Calculated properties

Task: estimate the rev-vdW-DF2 result for the SiH$_4$ adsorbate on a tetragonal MoSi$_2$(112) slab with Si termination and a pre-existing F adlayer of 16.9 atoms nm⁻² (1.24 nm² cell) (remark: the surface itself rearranges; the layer has a lower arrangement that the search missed; may include a further rebuilding of the surface).
Answer: internal Si-H bond length of the adsorbate 1.49 Å